First-principles data

hybrid DFT (HSE06) run on monoclinic titanium silicide TiSi2 in C2/c, monoclinic, substitutional Nb impurity at the Ti site, 1-in-10 replacement finished: density of states within about 0.4 eV of the Fermi level = 0.231 states/eV per atom